Calculated properties

Q: What does transition-state theory on optB88-vdW//r2SCAN+rVV10 give for the reaction O-[C5H13O2Si]* + Hf(MeCp)2Me(OMe) → O-Hf(MeCp)2(OMe)* + [C5H13O2Si]Me (Hf(MeCp)2Me(OMe) = methoxo(methyl)bis(methylcyclopentadienyl)hafnium) at a full inhibitor layer of trimethoxy(propyl)silane (bound by Si(nPr)(OMe)3 + H* → SiC5H13O2* + CH4O; 2.8 per nm²) on amorphous SiO₂ film surface with an areal OH density of 4.1/nm² (1.45 nm² supercell, gas pressure 10 Pa) (remark: not checked against measurements; from a constrained structure, not a true saddle; one patch of a glass that a learned potential made; the final products' energy is unknown; the slab has a lower form; with estimated vibrations)?
A: The log10 of the net rate per site in s⁻¹, ignoring competing reactions (150 °C) is -39.2, the log10 of the net rate per site in s⁻¹, ignoring competing reactions (250 °C) is -32.4 and the log10 of the net rate per site in s⁻¹, ignoring competing reactions (350 °C) is -27.8.

Task: estimate the transition-state theory on optB88-vdW//r2SCAN+rVV10 result for the reaction [C2H3O2]* + Mo(cht)(CO)3 → [C2H3O2]Mo(cht)(CO)2* + CO (Mo(cht)(CO)3 = tricarbonyl(cycloheptatriene)molybdenum) at a full inhibitor layer of acetic acid (bound by AcOH → C2H3O2* + ½ H2; 5.6 per nm²), less one molecule per cell, on bare TiN(100) (1.78 nm² cell, gas at 10 Pa) (remark: not checked against measurements; a spectator ligand has slipped on or left its metal; an unconfirmed saddle; with estimated vibrations).
Answer: log10 of the net rate per site in s⁻¹, ignoring competing reactions (150 °C) -18.3, log10 of the net rate per site in s⁻¹, ignoring competing reactions (250 °C) -15.4 and log10 of the net rate per site in s⁻¹, ignoring competing reactions (350 °C) -13.4

Q: What does transition-state theory on rev-vdW-DF2//r2SCAN+rVV10 give for the reaction [C2H3O2]* + MoCp2H2 → H* + [C2H3O2]MoH(C5H5)2* (MoCp2H2 = bis(cyclopentadienyl)dihydridomolybdenum) at a full inhibitor layer of acetic acid (bound by AcOH → C2H3O2* + ½ H2; 7.4 per nm²) on bare W(110) (1.48 nm² cell, gas at 10 Pa) (remark: not checked against measurements; from a constrained structure, not a true saddle; the final products' energy is unknown; with estimated vibrations)?
A: The log10 of the net rate per site in s⁻¹, ignoring competing reactions (150 °C) is -105.1, the log10 of the net rate per site in s⁻¹, ignoring competing reactions (250 °C) is -85.2 and the log10 of the net rate per site in s⁻¹, ignoring competing reactions (350 °C) is -71.6.

Q: What does transition-state theory on r2SCAN+rVV10 give for the reaction N-H* + AlCl3 → N-AlCl2* + HCl on non-crystalline Si₃N₄ with 4.3 surface NH₂ and 4.3 surface NH per square nanometer (1.16 nm² supercell, gas pressure 10 Pa) (remark: this method missed its lab check on sticking probabilities; its edge-sharing tetrahedra may be unusually reactive; one patch of a glass that a learned potential made; the adsorbed by-product has given its proton to another atom; the slab has a lower form)?
A: The log10 of the net rate per site in s⁻¹, ignoring competing reactions (150 °C) is -1.7, the log10 of the net rate per site in s⁻¹, ignoring competing reactions (250 °C) is 1.3, the log10 of the net rate per site in s⁻¹, ignoring competing reactions (350 °C) is 3.2 and the log10 of the net rate per site in s⁻¹, ignoring competing reactions (450 °C) is 4.0.

Task: estimate the transition-state theory on r2SCAN+rVV10 result for the reaction Ru(EtCp)2 → C14H17Ru* + H* (by C-H scission; Ru(EtCp)2 = bis(ethylcyclopentadienyl)ruthenium) at a full inhibitor layer of 1-hexyne (bound by BuCCH → C6H9* + ½ H2; 6.3 per nm²) on bare ruthenium(0001) (1.57 nm² supercell, gas pressure 10 Pa) (remark: not checked against measurements; a surface atom is drawn up, over an unknown barrier; from a constrained structure, not a true saddle; the final products' energy is unknown; with estimated vibrations).
Answer: log10 of the net rate per site in s⁻¹, ignoring competing reactions (150 °C) -58.4, log10 of the net rate per site in s⁻¹, ignoring competing reactions (250 °C) -47.5 and log10 of the net rate per site in s⁻¹, ignoring competing reactions (350 °C) -40.1

Q: What does transition-state theory on optB88-vdW//r2SCAN+rVV10 give for the reaction WF6 → WF5* + F* at a full inhibitor layer of bis(dimethylamino)dimethylsilane (bound by SiMe2(NMe2)2 + H* → SiC4H12N* + C2H7N; 1.8 per nm²) on amorphous Al₂O₃ film surface with an areal OH density of 7.2/nm² (1.11 nm² supercell, gas pressure 10 Pa) (remark: not checked against measurements; a product has no bond to the surface, and might desorb; a surface atom is drawn up, over an unknown barrier; from a constrained structure, not a true saddle; one patch of a glass that a learned potential made; other bonds change too; the slab has a lower form; the top may be a constrained point on the way into the layer; with estimated vibrations)?
A: The log10 of the net rate per site in s⁻¹, ignoring competing reactions (250 °C) is 0.9, the log10 of the net rate per site in s⁻¹, ignoring competing reactions (400 °C) is 0.7 and the log10 of the net rate per site in s⁻¹, ignoring competing reactions (550 °C) is -0.1.

Task: estimate the transition-state theory on optB88-vdW//r2SCAN+rVV10 result for the reaction AlMe2(OiPr) → C5H12AlO* + H* (by C-H scission; AlMe2(OiPr) = isopropoxodimethylaluminium) on bare molybdenum(110) (1.12 nm² supercell, gas pressure 10 Pa) (remark: r2SCAN+rVV10 missed its lab check on sticking probabilities; a lower path may exist; other bonds change too; with estimated vibrations).
Answer: log10 of the net rate per site in s⁻¹, ignoring competing reactions (150 °C) 4.4, log10 of the net rate per site in s⁻¹, ignoring competing reactions (250 °C) 4.3, log10 of the net rate per site in s⁻¹, ignoring competing reactions (350 °C) 4.3 and log10 of the net rate per site in s⁻¹, ignoring competing reactions (450 °C) 4.3

Task: estimate the transition-state theory on rev-vdW-DF2//r2SCAN+rVV10 result for the reaction O-H* + Ru(tmm)(CO)3 → O-Ru(CO)3(tmm·H)* (Ru(tmm)(CO)3 = tricarbonyl(trimethylenemethane)ruthenium) at a full inhibitor layer of 3-hexyne (bound by hexyne + H* → C6H11*; 2.5 per nm²), less one molecule per cell, on amorphous HfO₂ film surface with an areal OH density of 6.7/nm² (1.19 nm² supercell, gas pressure 10 Pa) (remark: not checked against measurements; from a constrained structure, not a true saddle; one patch of a glass that a learned potential made; the product can fall back, so it assumes a further step that takes 1 s; the true top may be higher; with estimated vibrations).
Answer: log10 of the net rate per site in s⁻¹, ignoring competing reactions (150 °C) -15.1, log10 of the net rate per site in s⁻¹, ignoring competing reactions (250 °C) -15.0 and log10 of the net rate per site in s⁻¹, ignoring competing reactions (350 °C) -14.9

Q: What does transition-state theory on rev-vdW-DF2//r2SCAN+rVV10 give for the reaction O-H* + MoCl5 → O-MoCl4* + HCl at a full inhibitor layer of trimethoxy(propyl)silane (bound by Si(nPr)(OMe)3 + H* → SiC5H13O2* + CH4O; 2.3 per nm²) on hydroxylated monoclinic ZrO2(-111), with 4.5 bridging OH per nm² (1.33 nm² cell, gas at 10 Pa) (remark: not checked against measurements; a higher saddle may lie on the way; a product has no bond to the surface, and might desorb; a surface atom is drawn up, over an unknown barrier; from a constrained structure, not a true saddle; other bonds change too; with estimated vibrations)?
A: The log10 of the net rate per site in s⁻¹, ignoring competing reactions (250 °C) is -25.6, the log10 of the net rate per site in s⁻¹, ignoring competing reactions (400 °C) is -20.0 and the log10 of the net rate per site in s⁻¹, ignoring competing reactions (550 °C) is -16.4.

Q: What does transition-state theory on optB88-vdW//r2SCAN+rVV10 give for the reaction HfCl4 → HfCl3* + Cl* at a full inhibitor layer of hexafluoroacetylacetone (enol) (bound by Hhfac → C5HO2F6* + ½ H2; 2.7 per nm²) on bare Cu(111) (1.48 nm² cell, gas at 10 Pa) (remark: not checked against measurements; from a constrained structure, not a true saddle; the inhibitors move aside, over an unknown barrier; the product can fall back, so it assumes a further step that takes 1 s; the top may be a constrained point on the way into the layer; with estimated vibrations)?
A: The log10 of the net rate per site in s⁻¹, ignoring competing reactions (150 °C) is -6.1, the log10 of the net rate per site in s⁻¹, ignoring competing reactions (250 °C) is -4.7 and the log10 of the net rate per site in s⁻¹, ignoring competing reactions (350 °C) is -3.7.

Q: What does transition-state theory on r2SCAN+rVV10 give for the reaction O-H* + HfCpCl3 → O-HfCl3* + CpH (HfCpCl3 = trichloro(cyclopentadienyl)hafnium) on amorphous MoO₃ with an OH density of 4.1 nm⁻², as a model of native Mo oxide (1.46 nm² supercell, gas pressure 10 Pa) (remark: this method missed its lab check on sticking probabilities; one patch of a glass that a learned potential made; with estimated vibrations)?
A: The log10 of the net rate per site in s⁻¹, ignoring competing reactions (150 °C) is -6.3, the log10 of the net rate per site in s⁻¹, ignoring competing reactions (250 °C) is -5.5, the log10 of the net rate per site in s⁻¹, ignoring competing reactions (350 °C) is -4.9 and the log10 of the net rate per site in s⁻¹, ignoring competing reactions (450 °C) is -4.5.

Q: What does transition-state theory on rev-vdW-DF2//r2SCAN+rVV10 give for the reaction EtOH → OEt* + H* (by O-H scission; EtOH = ethanol) on amorphous TiO2 with 4.1 OH per nm² (1.46 nm² cell, gas at 10 Pa) (remark: this method missed its lab check on sticking probabilities; one patch of a glass that a learned potential made; the product can fall back, so it assumes a further step that takes 1 s; the saddle may be that of another motion; with estimated vibrations)?
A: The log10 of the net rate per site in s⁻¹, ignoring competing reactions (150 °C) is -5.7, the log10 of the net rate per site in s⁻¹, ignoring competing reactions (250 °C) is -7.0, the log10 of the net rate per site in s⁻¹, ignoring competing reactions (350 °C) is -7.9 and the log10 of the net rate per site in s⁻¹, ignoring competing reactions (450 °C) is -8.6.